DFT results

r2SCAN+D3(BJ)-ATM gives indium replacing zinc in Rh9W2Zn (space group P4/mmm, No. 123) (substituted fraction x = 1/4) an average DOS within approximately ±0.4 eV of the Fermi level of 0.691 states/eV per atom. r2SCAN meta-GGA gives Bi2TiZr6 (space group P31m, No. 157) an average DOS within approximately ±0.4 eV of the Fermi level of 0.753 states/eV per atom. DFT (PBEsol) predicts that Zr substituting for Al in Fe3Al (space group Fm-3m) (1 in 8) has an average DOS within approximately ±0.4 eV of the Fermi level of 1.012 states/eV per atom, a spin polarisation in the vicinity of the Fermi level of -19.78 %, a net spin magnetization integrated over the cell of 45.34 μ_B and a max. atomic spin moment ms of 2.349 μ_B. r2SCAN meta-GGA gives a neutral rhodium vacancy defect (site 1 of 3) in BiRh4Sn3Sr2 (space group P-4m2, No. 115) (30-atom supercell) an average DOS within approximately ±0.4 eV of the Fermi level of 0.528 states/eV per atom. HSE06 hybrid DFT predicts that Al substituting for Si (site 2 of 4) in TiNi3Si8 (space group C2/m) (1 in 24) has an average DOS within approximately ±0.4 eV of the Fermi level of 0.259 states/eV per atom. HSE06 hybrid DFT gives Sr5Ag3 (space group Fmmm) an average DOS within approximately ±0.4 eV of the Fermi level of 0.593 states/eV per atom. DFT (PBEsol) gives PPtS (space group P213, No. 198) an average DOS within approximately ±0.4 eV of the Fermi level of 0.492 states/eV per atom, a G_VRH of 45.60 GPa, a Young's modulus E in the Hill approximation of 124.3 GPa, an elastic stiffness constant C11 of 210.0 GPa, an elastic stiffness constant C12 of 122.4 GPa and an elastic stiffness constant C44 of 46.87 GPa. HSE06 hybrid DFT predicts that Mo6Nb (space group R-3, No. 148) has an average DOS within approximately ±0.4 eV of the Fermi level of 0.417 states/eV per atom. v2-sregTM gives gold replacing iridium (site 2 of 2) in CrIr6Ti (space group P-6m2, No. 187) (substituted fraction x = 1/18) an average DOS within approximately ±0.4 eV of the Fermi level of 0.633 states/eV per atom. DFT (PBEsol) predicts that a neutral silicon vacancy defect (site 1 of 2) in Cu2Si (space group P-62m, No. 189) (27-atom supercell) has an average DOS within approximately ±0.4 eV of the Fermi level of 0.270 states/eV per atom. GAM gives Yb2Ni4AsP3 (space group Amm2) an average DOS within approximately ±0.4 eV of the Fermi level of 0.459 states/eV per atom and a ΔH_mix relative to YbNi2P2 (I4/mmm) and YbNi2As2 (I4/mmm) of 9.662 meV/atom. HSE06 hybrid DFT gives antimony replacing phosphorus in P3V5 (space group P63/mcm, No. 193) (substituted fraction x = 1/12) an average DOS within approximately ±0.4 eV of the Fermi level of 0.545 states/eV per atom. HSE06 hybrid DFT gives a neutral indium-on-tin antisite (next to 3 Cu) in AuCuIn2Sn4 (space group P3m1, No. 156) (32-atom supercell) an average DOS within approximately ±0.4 eV of the Fermi level of 0.396 states/eV per atom. r2SCAN-L predicts that tantalum replacing hafnium in AlHfPtRh (space group I-4m2, No. 119) (substituted fraction x = 1/8) has an average DOS within approximately ±0.4 eV of the Fermi level of 0.461 states/eV per atom. optPBE-vdW predicts that carbon replacing nitrogen (site 3 of 3) in Mo4N5W (space group P-6m2, No. 187) (substituted fraction x = 1/20) has an average DOS within approximately ±0.4 eV of the Fermi level of 0.559 states/eV per atom. vdW-DF2 predicts that Ta substituting for Zr in Zr2Ti3VC6 (space group P4/mmm) (1 in 8) has an average DOS within approximately ±0.4 eV of the Fermi level of 0.305 states/eV per atom. DFT (PBEsol) predicts that gold replacing nickel (next to 4 Fe and 8 Ni) in Co2FeNi2 (space group I4mm, No. 107) (10% Au-doped) has an average DOS within approximately ±0.4 eV of the Fermi level of 1.074 states/eV per atom, a spin polarisation in the vicinity of the Fermi level of -45.51 %, a net spin magnetization integrated over the cell of 33.99 μ_B and a max. atomic spin moment ms of 2.567 μ_B. BEEF-vdW predicts that C2N3V2W3 (space group P3m1, No. 156) has an average DOS within approximately ±0.4 eV of the Fermi level of 0.264 states/eV per atom. DFT (PBEsol) gives rhombohedral Sb (remark: doubtful: the k-mesh, or the interpolation on it, may be too coarse) an average DOS within approximately ±0.4 eV of the Fermi level of 0.178 states/eV per atom. v2-sregTM gives neutral carbon at an interstitial site in CrMo6N8Ti (space group P-1, No. 2) (32-atom supercell) an average DOS within approximately ±0.4 eV of the Fermi level of 0.365 states/eV per atom. r2SCAN meta-GGA gives manganese replacing copper in Al5CuHf (space group P4/mmm, No. 123) (substituted fraction x = 1/4) an average DOS within approximately ±0.4 eV of the Fermi level of 0.332 states/eV per atom. AM05 gives a neutral indium vacancy defect in AuIn4Ni (space group P4/mmm, No. 123) (24-atom supercell) an average DOS within approximately ±0.4 eV of the Fermi level of 0.419 states/eV per atom. vdW-DF2 predicts that Al11Co7Ge (space group P1, No. 1) (near configuration) has an average DOS within approximately ±0.4 eV of the Fermi level of 0.517 states/eV per atom. DFT (PBEsol) predicts that Ag7Pd2 (space group P-62m, No. 189) has an average DOS within approximately ±0.4 eV of the Fermi level of 0.313 states/eV per atom.